Calculated properties

compound	case	theory	remark	conduction band minimum below the vacuum level [eV]
WSeTe	sheet, two layers, parallel, Te over a hollow	HSE06@PBE	doubtful	4.0